First-principles data

| Formula | Case | Functional | Remark | Result |
|---|---|---|---|---|
| non-crystalline In–Ga–Zn oxide with [In]:[Ga]:[Zn] = 1:3:6 | O atom (bonded to 4 Zn; 3.30 Å from the defect) at an O vacancy (charge 0; the missing O was bonded to 2 Ga and 1 Zn; nearest metals Ga at 1.0 Å, Ga at 2.0 Å, Zn at 2.4 Å, Zn at 3.1 Å and Zn at 3.6 Å) | HSE06 on r2SCAN geometries | such values missed their lab check; a learned potential made the glass | quadrupole coupling C_Q of ¹⁷O -0.87 MHz |
| amorphous In-Zn oxide (In:Zn = 1:3) | O atom (bonded to 2 In and 2 Zn; 3.22 Å from the defect) at interstitial H (charge +1; as a hydroxyl; nearest metals Zn at 2.4 Å, Zn at 2.4 Å, Zn at 2.6 Å, In at 2.6 Å and In at 2.9 Å) | r2SCAN meta-GGA | such values missed their lab check; a learned potential made the glass | quadrupole coupling C_Q of ¹⁷O -2.37 MHz; field-gradient asymmetry η 0.50 |